[PBE] CaCsSb [P4/nmm]: density = 3.69 g/cm^3, atomization energy per atom = 2.61 eV per atom
[r²SCAN] Ga2Ce3B12 [Cmmm]: density = 5.57 g/cm^3, energy above the convex hull of competing phases = 16 meV/atom, atomization energy per atom = 6.00 eV per atom, D(EF) = 0.34 per eV per atom